Computed values

| formula | symmetry | system | functional | remark | result |
|---|---|---|---|---|---|
| Ruddlesden-Popper Sr2TiO4 | I4/mmm | (110)-plane biaxial strain: +2%, cell clamped out of plane | rigid-ion Morse (force field) | - | strain energy per atom 9.507 meV atom⁻¹; average of the two in-plane principal stresses (tension taken as positive) 5.195 GPa |
| GeSSe | - | sheet, biaxially strained in plane by +2% | MACE-MPA-0 (machine-learned potential) | - | strain energy per atom 7.917 meV atom⁻¹; average in-plane stress σ_2D (+ tensile, − compressive) 1.677 N/m |
| MgSnGe2Sb4 | Cm | +3% [010] uniaxial strain | PBE | doubtful | strain energy per atom 5.617 meV atom⁻¹ |
| stannite Cu2HgGeS4 | I-42m | +0.75% [110] uniaxial strain | r2SCAN | - | strain energy per atom 0.259 meV atom⁻¹; tension-positive uniaxial stress 0.658 GPa |
| PbSnSTe | R3m | (11-20) biaxial strain, ε = +2.4% | PBE | - | strain energy per atom 5.297 meV atom⁻¹; average of the two in-plane principal stresses (tension taken as positive) 1.257 GPa |
| Mg3Zn2O5 | R-3m | under uniaxial strain of -3% in the [1-100] direction, other dimensions fixed | rigid-ion Morse (force field) | - | strain energy per atom 8.947 meV atom⁻¹; tension-positive uniaxial stress -10.58 GPa |
| Na3WN3 | Cc | +1.5% biaxial strain in the (010) plane, other dimensions held | PBE | - | strain energy per atom 2.360 meV atom⁻¹; average of the two in-plane principal stresses (tension taken as positive) 1.677 GPa |
| NaLiMn2S4 | Pmm2 | (001) biaxial strain, ε = +0.5% | SevenNet-l3i5 (machine-learned potential) | not the ground state | strain energy per atom 0.249 meV atom⁻¹; average of the two in-plane principal stresses (tension taken as positive) 0.452 GPa |
| CdMg3O4 | Cm | +5.4% shear strain between [010] and [001] | MACE-MPA-0 (machine-learned potential) | - | strain energy per atom 3.934 meV atom⁻¹; shear component of the stress tensor 1.797 GPa |
| VAsO5 | Pmn2_1 | (001) biaxial strain, ε = -1.5% | PET-OMat-S+D3(BJ) (machine-learned potential) | - | strain energy per atom 1.471 meV atom⁻¹; average of the two in-plane principal stresses (tension taken as positive) -1.141 GPa |
| marcasite-type OsP2 | - | +0.8% [010] uniaxial strain | PBE | - | strain energy per atom 1.457 meV atom⁻¹; tension-positive uniaxial stress 3.905 GPa |
| KAg2AsO4 | I-42m | under uniaxial strain of +3% in the [110] direction, other dimensions fixed | PBE | - | strain energy per atom 3.056 meV atom⁻¹; tension-positive uniaxial stress 2.191 GPa |
| W2MoO9 | Cmmm | +1.2% [010] uniaxial strain | PBEsol | - | strain energy per atom 2.165 meV atom⁻¹; tension-positive uniaxial stress 4.177 GPa |
| Ba2PbSnO6 | P4/mmm | (001) biaxial strain, ε = -1% | PBEsol | - | strain energy per atom 2.941 meV atom⁻¹; average of the two in-plane principal stresses (tension taken as positive) -3.054 GPa |
| SnGe | R-3m | +3% biaxial strain in the (0001) plane, other dimensions held | GFN1-xTB (tight binding) | - | strain energy per atom 16.46 meV atom⁻¹; average of the two in-plane principal stresses (tension taken as positive) 2.754 GPa |
| SnC | P6_3mc | -3% [1-100] uniaxial strain | PET-OMat-S (machine-learned potential) | - | strain energy per atom 10.66 meV atom⁻¹; tension-positive uniaxial stress -6.931 GPa |
| HfNbS4 | - | sheet, -1% biaxial strain in its plane | PET-OMAD-S (machine-learned potential) | - | strain energy per atom 1.996 meV atom⁻¹; average in-plane stress σ_2D (+ tensile, − compressive) -0.944 N/m |
| RbC8 | Fddd | -2.25% uniaxial strain along [010] | PET-OMAD-S (machine-learned potential) | - | strain energy per atom 12.44 meV atom⁻¹; tension-positive uniaxial stress -13.34 GPa |
| CuAlCl4 | P-42c | +1% [001] uniaxial strain | PBEsol | - | strain energy per atom 0.121 meV atom⁻¹; tension-positive uniaxial stress 0.140 GPa |
| BaMg2Bi2 | P-3m1 | -1.5% biaxial strain in the (0001) plane | PBE | - | strain energy per atom 3.659 meV atom⁻¹; average of the two in-plane principal stresses (tension taken as positive) -1.082 GPa |
| Cd5Sn | R32 | -1% biaxial strain in the (0001) plane | PET-OMat-S (machine-learned potential) | - | strain energy per atom 1.043 meV atom⁻¹; average of the two in-plane principal stresses (tension taken as positive) -0.718 GPa |
| TaNbO5 | Pmm2 | strained +1.12% in shear between [100] and [001] | r2SCAN | - | strain energy per atom 0.327 meV atom⁻¹; shear component of the stress tensor 0.670 GPa |
| ZrSi2N4 | Pm | +1% [100] uniaxial strain | PBE | - | strain energy per atom 0.484 meV atom⁻¹; tension-positive uniaxial stress 1.274 GPa |
| HfTiO4 | I-4m2 | +1.5% biaxial strain in the (001) plane | PET-MAD-S 1.6 (machine-learned potential) | - | strain energy per atom 4.937 meV atom⁻¹; average of the two in-plane principal stresses (tension taken as positive) 4.157 GPa |